{"formula": "Na2NiFeF7 weberite", "case": "neutral interstitial krypton (Kr_i), 44-atom host supercell, chemical potentials taken from the elemental phases", "xc": "PBEsol", "remark": "not the ground state", "formation enthalpy [eV]": 2.1}
{"formula": "Fe2Pt4Ni3 (100) surface", "sg": "C2/m, #12", "case": "thickness t = 7.8 Å", "xc": "r2SCAN", "density of electronic states g(E) within roughly 0.2 eV on either side of the Fermi level [states/eV per atom]": 0.613, "near-EF spin polarization [%]": -43.57, "largest on-site spin moment [Bohr magnetons]": 3.485}